Computed values

At the rigid-ion Morse (force field) level, ordered Mg0.25Zn0.75O (space group Amm2) (+2% uniaxial strain along [100]) shows an E(ε) − E(0) of 1.365 meV per atom and a stress along the uniaxial loading direction (positive for tension) of 1.754 GPa.
At the SevenNet-l3i5 (machine-learned potential) level, AlN (aluminum nitride) (-4.5% uniaxial strain along [11-20], other dimensions held) shows an E(ε) − E(0) of 26.64 meV per atom and a stress along the uniaxial loading direction (positive for tension) of -18.58 GPa.
According to PET-OMAD-S+D3(BJ) (machine-learned potential), ZrRuN2 (space group R-3m) (-2% biaxial strain in the (0001) plane) has an E(ε) − E(0) of 15.96 meV per atom and a direction-averaged in-plane stress σip (positive for tension) of -13.02 GPa.
At the SevenNet-l3i5 (machine-learned potential) level, ScHf3Al12 (space group P4mm) (-1% uniaxial strain along [001]) shows an E(ε) − E(0) of 0.539 meV per atom and a stress along the uniaxial loading direction (positive for tension) of -0.972 GPa.
According to LDA, K5CuSb2 (space group R-3m) (+2.4% biaxial strain in the (0001) plane) has an E(ε) − E(0) of 6.133 meV per atom and a direction-averaged in-plane stress σip (positive for tension) of 1.185 GPa.
According to PBE, Ge2N2O (space group Cmc2_1) (+1.5% biaxial strain in the (001) plane) has an E(ε) − E(0) of 3.391 meV per atom and a direction-averaged in-plane stress σip (positive for tension) of 2.888 GPa.
At the PET-MAD-S 1.6 (machine-learned potential) level, ordered MgGe0.5Sn0.25Si0.25N2 (space group P1) (+1.5% shear strain between [001] and [100]) shows an E(ε) − E(0) of 0.765 meV per atom and a shear stress component of 1.381 GPa.
At the rev-vdW-DF2 level, PbTiCSe (space group R3m) (+1.5% biaxial strain in the (0001) plane) shows an E(ε) − E(0) of 2.300 meV per atom and a direction-averaged in-plane stress σip (positive for tension) of 1.026 GPa.
According to PBE+D3(BJ), CuHFCl (space group R3m) (+1% biaxial strain in the (0001) plane) has an E(ε) − E(0) of 0.983 meV per atom and a direction-averaged in-plane stress σip (positive for tension) of 0.900 GPa.
According to PET-OMAD-S (machine-learned potential), Cu6GaSn (space group Pmm2) (+1.6% biaxial strain in the (001) plane) has an E(ε) − E(0) of 3.309 meV per atom and a direction-averaged in-plane stress σip (positive for tension) of 2.500 GPa.
According to PET-OMat-S (machine-learned potential), HfZrTiN3 (space group P3m1) (+0.8% uniaxial strain along [11-20]) has an E(ε) − E(0) of 0.733 meV per atom and a stress along the uniaxial loading direction (positive for tension) of 2.603 GPa.
According to PBEsol, YTaO4 (space group P21) (+2% biaxial strain in the (001) plane, other dimensions held) (remark: doubtful) has an E(ε) − E(0) of 12.67 meV per atom.
At the PBE level, a 2D sheet of ordered In0.5Ga0.5S (-2% biaxial strain in its plane) shows an E(ε) − E(0) of 7.573 meV per atom and an avg. in-plane σ2D (tension > 0) of -1.870 N/m.
According to PET-OMat-S (machine-learned potential), PtNiGe2 (space group Pmn21) (+1% biaxial strain in the (001) plane, other dimensions held) has an E(ε) − E(0) of 2.888 meV per atom and a direction-averaged in-plane stress σip (positive for tension) of 2.912 GPa.
At the SevenNet-0 (machine-learned potential) level, ordered Cd0.75Hg0.25S0.75Se0.25 (space group P3m1) (+2.4% shear strain between [1-100] and [11-20]) shows an E(ε) − E(0) of 0.624 meV per atom and a shear stress component of 0.303 GPa.
At the EAM (force field) level, TaW3Mo3 (space group Cm) (-0.5% biaxial strain in the (001) plane) shows an E(ε) − E(0) of 1.184 meV per atom and a direction-averaged in-plane stress σip (positive for tension) of -2.378 GPa.
At the PET-OMAD-S (machine-learned potential) level, ordered Ga0.5Al0.5As (space group P-4m2) (-3% biaxial strain in the (001) plane) shows an E(ε) − E(0) of 13.28 meV per atom and a direction-averaged in-plane stress σip (positive for tension) of -3.221 GPa.
At the MACE-MPA-0 (machine-learned potential) level, Bi4O4TeSe (space group Cmmm) (+2% uniaxial strain along [010]) shows an E(ε) − E(0) of 2.006 meV per atom and a stress along the uniaxial loading direction (positive for tension) of 1.607 GPa.
According to PBE, PbSi4C5 (space group R3m) (-1% uniaxial strain along [0001]) has an E(ε) − E(0) of 1.627 meV per atom and a stress along the uniaxial loading direction (positive for tension) of -4.314 GPa.
At the PET-OMat-S+D3(BJ) (machine-learned potential) level, ordered Hf0.75Zr0.25S1.25Se0.75 (space group Cm) (-1% biaxial strain in the (100) plane) shows an E(ε) − E(0) of 2.261 meV per atom and a direction-averaged in-plane stress σip (positive for tension) of -1.567 GPa.
At the MACE-MPA-0 (machine-learned potential) level, Ta4Co7Cu (space group C2/m) (-0.5% biaxial strain in the (100) plane) shows an E(ε) − E(0) of 0.725 meV per atom and a direction-averaged in-plane stress σip (positive for tension) of -1.822 GPa.
According to PET-OMat-S (machine-learned potential), ordered Ge0.75Si0.25 (space group P3m1) (+2.25% shear strain between [0001] and [11-20]) has an E(ε) − E(0) of 1.420 meV per atom and a shear stress component of 0.898 GPa.
According to EAM (force field), Co2PtAl (space group Pmmm) (-1.6% biaxial strain in the (100) plane) has an E(ε) − E(0) of 4.993 meV per atom and a direction-averaged in-plane stress σip (positive for tension) of -3.781 GPa.
According to MACE-MPA-0 (machine-learned potential), SnGe2SiO8 (space group P2/m) (+1% biaxial strain in the (001) plane, other dimensions held) has an E(ε) − E(0) of 3.131 meV per atom and a direction-averaged in-plane stress σip (positive for tension) of 4.918 GPa.